First-principles data

NaScO₂ in No. 227, gap: G0W0 by the Bethe-Salpeter equation (on r2SCAN's bands) → lowest singlet exciton binding energy from the Bethe–Salpeter equation 0.805 eV, splitting between the lowest singlet and the lowest bright exciton 441 meV, energy of the first non-dark singlet exciton relative to the lowest singlet 31 meV, total oscillator strength density of the lowest-lying bright exciton 6.61 per nm³, polarization-maximized oscillator strength of the lowest bright excitonic transition 6.6 per nm³, energy of the lowest singlet exciton relative to the lowest triplet 50.8 meV
Cs₃H(SH)₂ in No. 38 by the Bethe-Salpeter equation (on r2SCAN's bands) → lowest singlet exciton binding energy from the Bethe–Salpeter equation 1.020 eV, splitting between the lowest singlet and the lowest bright exciton 0.000 meV, energy of the first non-dark singlet exciton relative to the lowest singlet 0.000 meV, total oscillator strength density of the lowest-lying bright exciton 1.18 per nm³, polarization-maximized oscillator strength of the lowest bright excitonic transition 3.5 per nm³, energy of the lowest singlet exciton relative to the lowest triplet 419.2 meV
P8O17 in Pm, gap: G0W0 by the Bethe-Salpeter equation (on r2SCAN's bands) → lowest singlet exciton binding energy from the Bethe–Salpeter equation 1.908 eV, energy of the first non-dark singlet exciton relative to the lowest singlet 0.000 meV, energy of the lowest singlet exciton relative to the lowest triplet 984.0 meV
MgHgAsO₄ in No. 2 by the Bethe-Salpeter equation (on r2SCAN's bands) → lowest singlet exciton binding energy from the Bethe–Salpeter equation 0.921 eV, splitting between the lowest singlet and the lowest bright exciton 0.000 meV, energy of the first non-dark singlet exciton relative to the lowest singlet 0.000 meV, total oscillator strength density of the lowest-lying bright exciton 2.88 per nm³, polarization-maximized oscillator strength of the lowest bright excitonic transition 8.6 per nm³, energy of the lowest singlet exciton relative to the lowest triplet 533.3 meV
corundum-type Mg4Ta2O9 in P-3c1, gap: G0W0 by the Bethe-Salpeter equation (on r2SCAN's bands) → lowest singlet exciton binding energy from the Bethe–Salpeter equation 1.221 eV, energy of the first non-dark singlet exciton relative to the lowest singlet 24 meV, energy of the lowest singlet exciton relative to the lowest triplet 149.5 meV
brucite (Mg(OH)₂) by the Bethe-Salpeter equation (on r2SCAN's bands) → lowest singlet exciton binding energy from the Bethe–Salpeter equation 0.913 eV, splitting between the lowest singlet and the lowest bright exciton 0.000 meV, total oscillator strength density of the lowest-lying bright exciton 5.28 per nm³, energy of the lowest singlet exciton relative to the lowest triplet 202.3 meV
Si3OCl4 in P21/m by the Bethe-Salpeter equation (on r2SCAN's bands) → lowest singlet exciton binding energy from the Bethe–Salpeter equation 0.777 eV, splitting between the lowest singlet and the lowest bright exciton 0.000 meV, total oscillator strength density of the lowest-lying bright exciton 1.06 per nm³, polarization-maximized oscillator strength of the lowest bright excitonic transition 3.2 per nm³, energy of the lowest singlet exciton relative to the lowest triplet 149.2 meV
KH₄ClF₄ in No. 5, gap: G0W0 by the Bethe-Salpeter equation (on r2SCAN's bands) → lowest singlet exciton binding energy from the Bethe–Salpeter equation 1.736 eV, splitting between the lowest singlet and the lowest bright exciton 0.000 meV, energy of the first non-dark singlet exciton relative to the lowest singlet 0.000 meV, total oscillator strength density of the lowest-lying bright exciton 1.25 per nm³, polarization-maximized oscillator strength of the lowest bright excitonic transition 3.7 per nm³, energy of the lowest singlet exciton relative to the lowest triplet 338.9 meV
ScOBr in No. 59 by the Bethe-Salpeter equation (on r2SCAN's bands) → lowest singlet exciton binding energy from the Bethe–Salpeter equation 0.742 eV, splitting between the lowest singlet and the lowest bright exciton 5 meV, total oscillator strength density of the lowest-lying bright exciton 2.41 per nm³, polarization-maximized oscillator strength of the lowest bright excitonic transition 7.2 per nm³, energy of the lowest singlet exciton relative to the lowest triplet 93.8 meV
HgF₂ in No. 113 by the Bethe-Salpeter equation (on r2SCAN's bands) → lowest singlet exciton binding energy from the Bethe–Salpeter equation 0.396 eV
CsGaO₂ in No. 122, gap: G0W0 by the Bethe-Salpeter equation (on r2SCAN's bands) → lowest singlet exciton binding energy from the Bethe–Salpeter equation 0.476 eV, energy of the lowest singlet exciton relative to the lowest triplet 182.1 meV
Rb₂(NO₂)Cl in No. 26 by the Bethe-Salpeter equation (on r2SCAN's bands) → lowest singlet exciton binding energy from the Bethe–Salpeter equation 4.027 eV, splitting between the lowest singlet and the lowest bright exciton 2684 meV, total oscillator strength density of the lowest-lying bright exciton 0.15 per nm³, polarization-maximized oscillator strength of the lowest bright excitonic transition 0.5 per nm³, exchange splitting between the lowest singlet and triplet excitons 1109.1 meV
Cs₂KSbBr₆ in No. 225 by the Bethe-Salpeter equation (on r2SCAN's bands) → lowest singlet exciton binding energy from the Bethe–Salpeter equation 0.741 eV, splitting between the lowest singlet and the lowest bright exciton 0.000 meV, total oscillator strength density of the lowest-lying bright exciton 2.08 per nm³, polarization-maximized oscillator strength of the lowest bright excitonic transition 2.1 per nm³, energy of the lowest singlet exciton relative to the lowest triplet 920.3 meV
Li2TiBr6 in P-31m, gap: G0W0 by the Bethe-Salpeter equation (on r2SCAN's bands) → lowest singlet exciton binding energy from the Bethe–Salpeter equation 0.659 eV, energy of the first bright exciton relative to the lowest singlet 143 meV, total oscillator strength density of the lowest-lying bright exciton 0.49 per nm³, polarization-maximized oscillator strength of the lowest bright excitonic transition 1.5 per nm³, energy of the lowest singlet exciton relative to the lowest triplet 106.2 meV
MgCN₂ in No. 166 by the Bethe-Salpeter equation (on r2SCAN's bands) → lowest singlet exciton binding energy from the Bethe–Salpeter equation 1.929 eV, energy of the lowest singlet exciton relative to the lowest triplet 434.7 meV
K₅P₃S₈ in No. 1 by the Bethe-Salpeter equation (on r2SCAN's bands) → lowest singlet exciton binding energy from the Bethe–Salpeter equation 1.064 eV, splitting between the lowest singlet and the lowest bright exciton 181 meV, total oscillator strength density of the lowest-lying bright exciton 0.18 per nm³, polarization-maximized oscillator strength of the lowest bright excitonic transition 0.5 per nm³, energy of the lowest singlet exciton relative to the lowest triplet 279.9 meV
Li3SeF in Pm-3m by the Bethe-Salpeter equation (on r2SCAN's bands) → lowest singlet exciton binding energy from the Bethe–Salpeter equation 0.402 eV, splitting between the lowest singlet and the lowest bright exciton 0.000 meV, energy of the first non-dark singlet exciton relative to the lowest singlet 0.000 meV, total oscillator strength density of the lowest-lying bright exciton 26.47 per nm³, polarization-maximized oscillator strength of the lowest bright excitonic transition 26.5 per nm³
scheelite-type CaWO₄ by the Bethe-Salpeter equation (on r2SCAN's bands) → lowest singlet exciton binding energy from the Bethe–Salpeter equation 1.542 eV, splitting between the lowest singlet and the lowest bright exciton 324 meV, energy of the first non-dark singlet exciton relative to the lowest singlet 166 meV, total oscillator strength density of the lowest-lying bright exciton 0.32 per nm³, polarization-maximized oscillator strength of the lowest bright excitonic transition 1.0 per nm³, energy of the lowest singlet exciton relative to the lowest triplet 249.4 meV
NiP₂S₆ in No. 3 by the Bethe-Salpeter equation (on r2SCAN's bands) → lowest singlet exciton binding energy from the Bethe–Salpeter equation 0.624 eV, energy of the lowest singlet exciton relative to the lowest triplet 656.8 meV
CsSnF₃ in No. 161 by the Bethe-Salpeter equation (on r2SCAN's bands) → lowest singlet exciton binding energy from the Bethe–Salpeter equation 1.024 eV, splitting between the lowest singlet and the lowest bright exciton 0.000 meV, total oscillator strength density of the lowest-lying bright exciton 6.13 per nm³, polarization-maximized oscillator strength of the lowest bright excitonic transition 9.2 per nm³, energy of the lowest singlet exciton relative to the lowest triplet 1057.2 meV
KTaSeF4 in Cmc21 by the Bethe-Salpeter equation (on r2SCAN's bands) → lowest singlet exciton binding energy from the Bethe–Salpeter equation 2.421 eV, energy of the first non-dark singlet exciton relative to the lowest singlet 284 meV, energy of the lowest singlet exciton relative to the lowest triplet 544.8 meV
Na₃OCl in No. 221 by the Bethe-Salpeter equation (on r2SCAN's bands) → lowest singlet exciton binding energy from the Bethe–Salpeter equation 0.765 eV, splitting between the lowest singlet and the lowest bright exciton 0.000 meV, energy of the first non-dark singlet exciton relative to the lowest singlet 0.000 meV, total oscillator strength density of the lowest-lying bright exciton 2.33 per nm³, polarization-maximized oscillator strength of the lowest bright excitonic transition 2.3 per nm³
BaTiF₆ in No. 166 by the Bethe-Salpeter equation (on r2SCAN's bands) → lowest singlet exciton binding energy from the Bethe–Salpeter equation 3.124 eV, splitting between the lowest singlet and the lowest bright exciton 668 meV, energy of the first non-dark singlet exciton relative to the lowest singlet 460 meV, total oscillator strength density of the lowest-lying bright exciton 0.33 per nm³, polarization-maximized oscillator strength of the lowest bright excitonic transition 0.5 per nm³, energy of the lowest singlet exciton relative to the lowest triplet 201.4 meV
grossite (CaAl₄O₇), gap: G0W0 by the Bethe-Salpeter equation (on r2SCAN's bands) → lowest singlet exciton binding energy from the Bethe–Salpeter equation 0.696 eV, splitting between the lowest singlet and the lowest bright exciton 0.000 meV, energy of the first non-dark singlet exciton relative to the lowest singlet 0.000 meV, total oscillator strength density of the lowest-lying bright exciton 0.35 per nm³, polarization-maximized oscillator strength of the lowest bright excitonic transition 1.0 per nm³, energy of the lowest singlet exciton relative to the lowest triplet 52.4 meV